monoclinic InGaZnO4 [P2/m, monoclinic], vacancy-H pair (V_In–H_i), row-ordered Ga/Zn, charge state -2, at the In site coordinated by 6 O (2.15–2.21 Å)
functional: r²SCAN
QTAIM charge of a single In atom 3.3 Å away from the defect centre: 1.94 e
QTAIM charge of a single In atom 3.6 Å away from the defect centre: 1.93 e
QTAIM charge of a single In atom 3.7 Å away from the defect centre: 1.93 e
QTAIM charge of a single O atom 3.7 Å away from the defect centre: -1.29 e

bixbyite In2O3, Na atom occupying an In lattice site (NaIn), charge -2, on the In site with 6 O at 2.18 Å, atom: In with 6 O at 2.12 to 2.28 Å, 3.3 Å from the defect
functional: r²SCAN
QTAIM atomic charge of In in the ground state: 1.93 e
Δq_Bader(In) relative to the pristine bulk: -0.01 e